{"compound": "NiCu", "space_group": "R-3m", "method": "MEAM (force field)", "volume [Å³/atom]": 11.3}
{"compound": "Rb₅AgAs₂", "space_group": "R3̄m", "method": "GGA-PBEsol", "volume [Å³/atom]": 35.2}